Calculated properties

DFT (PBEsol) run on tetragonal Co2FeSb (I4/mmm) finished: net magnetization = 1.15 Bohr magnetons per atom
r2SCAN+rVV10 run on trigonal GeS3Se7Zr4 (P3m1) finished: V/N = 24.2 Å³ per atom